Simulation summary

Sr3Zn3Ga8 (space group Immm) by r2SCAN → E$_{f}$ -0.38 eV per atom
BaCoNbO$_{5}$ (space group C2/c) by r2SCAN+U → E$_{f}$ -2.54 eV per atom
Y$_{7}$SbS$_{5}$ (space group Cmcm) by r2SCAN → E$_{f}$ -1.97 eV per atom
Ce$_{8}$C$_{3}$O$_{4}$N (space group R$\bar{3}$m) by r2SCAN → E$_{f}$ -1.94 eV per atom